TiCo4Cu intermetallic (F-43m, No. 216), in the TiCo4Pt lattice by rev-vdW-DF2 => theoretical E_gap 0.00 eV
CsMnCl3 (Pm-3m), +3% biaxial strain in the (001) plane by PBEsol+DMFT => theoretical E_gap 4.25 eV
SnPb3Se3Te (Amm2, No. 38), -3% (001) biaxial strain by SCAN => theoretical E_gap 0.00 eV
Hf8NiGe3 (hafnium nickel germanide) (P422, No. 89), shear strain of +4.5% between the [100] and [001] directions by DFT-PBEsol => theoretical E_gap 0.00 eV
Na2PbI4 (sodium lead iodide) (Imma, No. 74) by DD-RSH-CAM => theoretical E_gap 2.16 eV
CdO (P3221), on the lattice of HgO by DFT (LDA) (remark: doubtful: a control may not isolate what it is meant to, or may not be quite as described) => theoretical E_gap 0.00 eV; vs experiment: unstrained CdO (Fm-3m): optical gap = 2.1 eV (mostly optical data, may exceed electronic gap)
α-CO (P213), at 1.5 GPa by r2SCAN+D3(BJ) => theoretical E_gap 6.03 eV
K4Au4SnGe (C2), on the lattice of K4Au4SnPb by DFT-HSE06 => theoretical E_gap 0.00 eV